NH$_3$* → NH$_2$* + H* on Ru(0001) already carrying 5.9 × 10¹⁴ NH/cm², A = 1.02 nm²
functional: harmonic transition-state theory on optB88-vdW//rev-vdW-DF2
remark: the same calculation in rev-vdW-DF2 missed its lab check on clean surfaces' barriers
log10 k$_{fwd}$ (s⁻¹) at 200 °C: 2.6
log10 k$_{fwd}$ (s⁻¹) at 300 °C: 4.4
log10 k$_{fwd}$ (s⁻¹) at 400 °C: 5.7

the reaction acac* + N2H4* → Hacac* + NH2NH* on Cu(111), Hacac: acetylacetone (enol), acac: acetylacetonate
functional: harmonic transition-state theory on r2SCAN+rVV10//rev-vdW-DF2
remark: the same calculation in rev-vdW-DF2 missed its lab check on barriers
log₁₀(k_−1/s⁻¹), reverse step, per site with θ = 1 for each reacting adsorbate, T = 300 °C: 8.8